First-principles data

Formula; Space group; System; Theory; Result
L10 AlTi; -; Sb_Ti center, 1 in 16; r2SCAN; "a 2.818 Å; c-axis lattice parameter 4.099 Å; average distance from the dopant site to its 12 nearest neighbors 2.875 Å; volumetric strain based on volume per atom 1.358 %"
Rh3Cu; C2/m; neutral Rh vacancy (site 2 of 3), 32-atom cell; r2SCAN; "mean outward NN displacement Δr around the defect -0.032 Å; largest atomic shift in the host crystal 0.050 Å"